Simulation summary

Q: What does PET-MAD-S 1.6 (machine-learned potential) give for ordered Hf2.5Ti1.5Zn (Amm2)?
A: The transverse speed of sound in a polycrystal is 1.766 km/s and the elastic Debye temperature is 220.8 K.